According to SOGGA11, ordered AlP0.625As0.375 [Pm] has an atomic volume of 21.2 Å³ per atom. At the LDA level, MgTaRu2 [Fm-3m] shows an atomic volume of 14.5 Å³ per atom. According to rVV10, carbon diselenide [Pnma] has an atomic volume of 28.2 Å³ per atom. At the SevenNet-l3i5 (machine-learned potential) level, CaCu2Al [R-3m] shows an atomic volume of 19.6 Å³ per atom.